Ba4MnFeTa2O12 (P42/mmc) by HSE => average altermagnetic spin splitting (HSE06) 0.195 eV
Tl2SiTeO6 (P-31c) by r2SCAN+rVV10 => bulk modulus 43 GPa
CrNb5O4 (001) surface (P4/mmm), no spin by r²SCAN => E_surf 1.13 J/m^2
ZrMn4Si2 (310) surface (P42/mnm) by r²SCAN => E_surf 1.94 J/m^2
W6Ge (C2/m) by r²SCAN => enthalpy of formation 0.10 eV per atom
Ni3MnO6 (R3) by r2SCAN+U => bulk modulus 211 GPa
Os2Be17 (R-3m) by r²SCAN => volume per atom 8.2 Å3/atom
Ca3Hf2Ge (Pmmn) by r²SCAN => volume per atom 30.4 Å3/atom
TiMn3Si8B48 (P1) by r²SCAN => volume per atom 9.3 Å3/atom
Al3SbO6 (P21/m) by r2SCAN+rVV10 => magnetic moment 0.00 μ_B/atom
Mo2O5 (C2/c) by r2SCAN+rVV10 => mass density 5.65 g cm⁻³, cohesion energy 5.86 eV per atom, density of states at the Fermi level 0.337 per eV per atom
CsAl(PO4)F (P3) by HSEsol => computed band gap 6.76 eV
BaGe2NbN5 (P-62c) by r²SCAN => magnetic moment 0.00 μ_B/atom
Mn9CoGe4 (I222) by r²SCAN => enthalpy of formation -0.16 eV per atom
LiCdCo2Mn4S8 (112) surface (P-42m) by r²SCAN => E_surf 0.66 J/m^2
CuIn2GeO6 (Pnma) by r²SCAN => enthalpy of formation -1.48 eV per atom